Simulation summary

compound  space group  system  method  computed occupied-unoccupied gap [eV]  net spin magnetic moment per cell [Bohr magnetons]  maximum site-projected spin moment [Bohr magnetons]
Mg3Cd2Zn3O8  Pm  neutral Cd vacancy (site 2 of 2), 32-atom cell  HISS  1.668  2  0.790